Simulation summary

formula, symmetry, case, theory, remark, total magnetic moment per atom [μ_B/atom]
thallium nickelate, Pnma, -, HISS, -, 0.20
Sc5MnCu4, P4/mmm, "(110) surface, 4.5 Å film", HISS, doubtful, 0.30
WVO4(100) slab, Pmn2_1, 4.2 Å film, r2SCAN+rVV10, -, 0.06
Y2Fe3Si, P63/mmc, -, DFT-HSE06, -, 1.01